Rb2AlS2I (space group Ama2) | DD-r²SCANH with spin-orbit coupling | Eg^dir − Eg (DD-r2SCANH): 0.08 eV
Cs2RbBiF6 (space group Fm-3m) | DD-r²SCANH with spin-orbit coupling | Eg^dir − Eg (DD-r2SCANH): 0.03 eV
SrHfB₂O₆ (space group P-31c, trigonal) | DD-r²SCANH with spin-orbit coupling | Eg^dir − Eg (DD-r2SCANH): 0.06 eV
K2AlF5 (space group P4/mmm) | DD-r²SCANH | Eg^dir − Eg (DD-r2SCANH): 0.04 eV